Compound; Space group; Theory; Remark; Electron effective mass [m0]
NaLiBe2Bi2; P-3m1; PBEsol; -; 0.27
Cu2ScAlS4; I-42m; r2SCAN; -; 1.14
CuBa2LiAs2; P-6m2, hexagonal; PBEsol; -; 0.64
Ga2Li2Se3Te; C2, monoclinic; EV93; -; 0.35
ordered MgSe0.2Te0.8; I-4m2, tetragonal; PBEsol+D3(BJ); -; 0.19
ZrTiS4Br3Cl; P1; r2SCAN+D3(BJ); -; 3.33
Ge2Sn3S4Se6; P3m1, trigonal; r2SCAN+D3(BJ); doubtful: the gap is so narrow that the bands may be inverted; 0.53
Zn3MgSTe3; Pmm2, orthorhombic; MS0; -; 0.15
PbMgSeS; I41md, tetragonal; HSE06; -; 0.20
In4TeSe2S; Pm, monoclinic; LDA; -; 0.08
Mg4SrS5; C2/m, monoclinic; r2SCAN; -; 0.52
Al4GaP2As3; I-4m2, tetragonal; PBEsol; doubtful; 0.32